Calculated properties

## symmetric (101)[010] tilt boundary of a β-Sn bicrystal
r²SCAN results
remark: not checked against measurements; r2SCAN puts another bulk phase lower; the cut leaves faces that lie above the crystal's plain ones
ideal work of separation: 0.89 J m-2

## the CsCl-type NiAl(110) / 3.4 N atoms per nm² / CsCl-type NiAl(110) junction, listed from the bottom up, close-packed rows parallel
RPBE results
remark: the same calculation in r2SCAN missed its lab check; an idealized interface
lowest work of separation over all cuts: 2.30 J m-2

## Σ57 [1-10](774) symmetric tilt GB in body-centered cubic tantalum
r²SCAN results
remark: not checked against measurements
ideal work of separation: 4.29 J m-2

## Σ57 (871)[-111] symmetric tilt grain boundary in fcc Ir
r²SCAN results
remark: not checked against measurements
ideal work of separation: 4.72 J m-2

## the Σ89 (994)[1-10] symmetric tilt grain boundary in bcc Mo
PBEsol results
remark: not checked against measurements
ideal work of separation: 4.55 J m-2

## Σ59 (7-13)[11-2] symmetric tilt grain boundary in CsCl-type RuAl
PBEsol results
remark: not checked against measurements; may depend on the cell's size
ideal work of separation: 3.92 J m-2

## Σ3 (110) twist grain boundary in rock-salt MgO
PBEsol results
remark: not checked against measurements; the cut leaves faces that lie above the crystal's plain ones
ideal work of separation: 2.49 J m-2

## (11-27)[1-100] STGB in hcp Ru
RPBE results
remark: not checked against measurements
ideal work of separation: 3.78 J m-2

## the Σ5 (430)/(100)[001] asymmetric tilt grain boundary in bcc W
r²SCAN results
remark: not checked against measurements
ideal work of separation: 5.29 J m-2

## the Σ5 (210)[001] symmetric tilt grain boundary in diamond-cubic C
r²SCAN results
remark: not checked against measurements
ideal work of separation: 9.40 J m-2

## the Σ75 (7-51)[11-2] symmetric tilt grain boundary in fcc Ag
r²SCAN results
remark: not checked against measurements; a lower structure may exist
ideal work of separation: 1.78 J m-2

## (411) TB in C11b MoSi2
r²SCAN results
remark: not checked against measurements; may not be converged; the cut leaves faces that lie above the crystal's plain ones
ideal work of separation: 3.54 J m-2